a collision-limit estimate on CCSD(T)//PBE0-D3(BJ) predicts that the gas-phase reaction Ti(OMe)3(OiPr) → Ti(OMe)3 + OiPr (remark: not checked against measurements) has a log10 of an upper bound on the high-pressure rate constant in s⁻¹ (200 °C) of -24.3, a log10 of an upper bound on the high-pressure rate constant in s⁻¹ (300 °C) of -16.3 and a log10 of an upper bound on the high-pressure rate constant in s⁻¹ (400 °C) of -10.7.
PBEsol gives TiO2:Te (rutile, 1 Te_Ti in 8 f.u.) (stress-free, space group Cm, the ideal rutile cell's axes a ≤ b) (remark: the same calculation in r2SCAN+rVV10 missed its lab check; functionals disagree on whether it's polar; the cell is polar, so this may be a frozen ferroelectric's response; the gap is narrow, which makes responses unsure; undoped rutile TiO2 comes out much too soft) a soft-mode share of the ionic permittivity along a of 0.27, a soft-mode share of the ionic permittivity along b of 0.27 and a soft-mode share of the ionic permittivity along c of 0.42.
ωB97M-V//r²SCAN+rVV10 with a CCSD(T) cluster correction gives the etch step (*O)SiF3 + HF(g) → *OH + SiF4(g) (HF breaking the last Si-O back bond; once the site has reacted with 1 HF) on a-SiO2, surface OH number density = 4.1 per nm² (bonded neighbors of one Si in the initial state: F (1.56 Å), F (1.57 Å), F (1.57 Å), O (1.59 Å), lateral cell area 1.45 nm²) (remark: r2SCAN+rVV10 missed its lab check on barriers; one patch of a glass that a learned potential made; one site of one small amorphous model; the saddle covers only part of the step; the surface is metastable, as it has a lower form) an activation barrier (from the adsorbed state) of 1.60 eV, a transition-state energy (relative to the separated reactants) of 0.93 eV and a reverse barrier (from the adsorbed products) of 1.28 eV.
ωB97M-V//ωB97X-D3(BJ) gives the gas-phase dissociation GaMe2(OMe)⁻ → GaMe2⁻ + OCH3 (remark: not checked against measurements; the ion is at best metastable) a dissociation energy at 0 K of 3.01 eV.
DLPNO-CCSD(T)/CBS//B3LYP-D4 plus ωB97M-V/SMD solvation gives the splitting of the silicon model compound SiH2(OH)-SiH2OH at the Si-Si bond by the OH⁻ anion in water (3 added explicit waters, c(etchant) = 1 mol/L, along the associative path) (remark: this method missed its lab check; the change with temperature is unreliable) a log10 of the Eyring rate per bond in s⁻¹ (80 °C, 1 mol/L of etchant) of 4.9.
CCSD(T) with measured sublimation enthalpies gives the reaction 1/2 [RhCl(PF3)2]2(g) → Rh(s) + 2 PF3(g) + Cl(g) a reaction enthalpy at 298 K of 3.14 eV.
r²SCAN+rVV10 on rescaled PBEsol geometries gives the (553) surface of Al (#225) (miscut from (111), without reconstruction) (remark: not checked against measurements) a surface energy of 1.21 J/m2. Experimentally, Al (Fm-3m) has a mean surface energy of 1.12 J/m².
r2SCAN predicts that H at the (10-12)[1-210] symmetric tilt grain boundary in hcp Ru (most stable interstitial site, one solute atom per 0.69 nm²) (remark: this method missed its lab check) has a segregation energy from an interstitial site in bulk Ru (negative if bound) of -0.09 eV.
r2SCAN gives an O vacancy with added 2 H near the interface of SiO2 on the polar faces of 4H-SiC (d = 0.9 Å into a-SiO2 from interface 1, 4H-SiC(0001) Si face / a-SiO2) (remark: one site in one model; a metastable level in HSE06; the passivant doesn't stay bonded at the defect; the same calculation in HSE06 missed its lab check) a transition level above valence band of 4H-SiC (+2/+1) of 1.99 eV.
transition-state theory on r²SCAN+rVV10 predicts that the reaction Si(nPr)(OMe)3 → Si(nPr)(OMe)2* + OMe* (Si(nPr)(OMe)3 = trimethoxy(propyl)silane) on non-crystalline Ta2O5 with 4.7 surface OH groups per square nanometer (A = 1.27 nm², P = 10 Pa) (remark: this method missed its lab check on sticking probabilities; one patch of a glass that a learned potential made; the slab has a lower form) has a log10 of the prefactor of the reaction from the adsorbed state in s⁻¹ (250 °C) of 12.4 and a log10 of the rate constant of the reaction from the adsorbed state in s⁻¹ (250 °C) of 4.5.
r²SCAN+rVV10 gives the reaction Si-O + HF → Si-F + H-O of one molecule with one Si-O bond in a-SiO_x with x = 1.75 (simulation cell: Si40O70) (scissile bond of 1.63 Å chosen to give a low-energy product, attacked Si center 4-fold coordinated by O, departing O 2-fold by Si with a bond angle of 139°) (remark: the glass is a bond-switching model) a zero-point correction to the energy of the molecule beside the bond before it reacts (relative to the free gas and the empty glass) of 0.07 eV, a zero-point correction to the transition-state energy (relative to the free gas and the empty glass) of 0.00 eV and a zero-point correction to the reaction energy (from the free gas and the empty glass) of 0.09 eV.
r²SCAN with semicore states gives an In atom (bonded to 6 O at 2.08 to 2.47 Å) in amorphous mixed oxide of indium, gallium and zinc in the atomic proportions 2:2:1 (quenched structure 1, no defects) (remark: such values missed their lab check, which had only other elements; a learned potential made the glass) a quadrupole coupling C_Q of ¹¹⁵In of -205 MHz.
optB88-vdW//rev-vdW-DF2 gives the reaction MoF* → Mo* + F* on Mo/N-terminated β-Mo2N(001) (remark: this method puts whole depositions too far uphill) a reaction energy (each species adsorbed separately) of 0.68 eV.
HSE06 gives LuAu3Al7 (#167) (r2SCAN-relaxed structure) a mean Fermi velocity of 7.99 ×10⁵ m/s.
ωB97M-V//ωB97X-D3(BJ) gives gaseous Mn(iPr-amd) (name: (N,N'-diisopropylacetamidinato)manganese) a Mn 4s share of the orbital emptied by vertical ionization of 68 %, a N 2p share of the orbital emptied by vertical ionization of 10 %, a share of the orbital emptied by vertical ionization that lies outside the free atoms' occupied shells of 14 % and a root-mean-square radius of the orbital emptied by vertical ionization of 1.9 Å.
PBEsol predicts that a copper-on-molybdenum substitution (Cu_Mo) in Mo3Si (#223) (remark: not checked against measurements) has a formation energy relative to that of Cu's most stable site (extreme Mo-rich limit, where a native defect costs no energy) of 2.90 eV, a formation energy relative to that of Cu's most stable site (extreme Si-rich limit, where a native defect costs no energy) of 0.00 eV and a formation energy relative to that of Cu's most stable site (chemical potentials midway between their two extremes) of 1.04 eV.